We ran r2SCAN+rVV10 on a 5-atom In cluster on α-cristobalite SiO2(101) with 2.4 OSiMe3 and 2.4 OH per nm² (lowest flat-lying form) (remark: the flat form may be barely stable, or a saddle) and found that its min. d(In–In), intracluster is 2.80 Å, its d_min(H_surf) is 2.98 Å, its total Bader charge of the cluster is 0.12 e, its net Hirshfeld spin moment of the cluster is 1.0 μB and its energy to detach the cluster from the support with its shape held frozen (positive if bound) is 0.46 eV.
When In_6/TiO2(110) (rutile, clean surface) (lowest flat-lying form) is calculated with r2SCAN+rVV10 (remark: depends on the slab's thickness; the flat form isn't level), the min. d(In–In), intracluster is 3.06 Å, the d_min(O_surf) is 2.24 Å, the total Bader charge of the cluster is 2.82 e, the net Hirshfeld spin moment of the cluster is 0.3 μB and the energy to detach the cluster from the support with its shape held frozen (positive if bound) is 6.74 eV.